Simulation summary

formula, symmetry, system, theory, Em(V_O) for 3D percolation (MLIP) [eV]
ZrMnO3, R-3, "ion: O, by: vacancy, directions: 3", a learned potential (on structures that it relaxed and DFT didn't), 0.92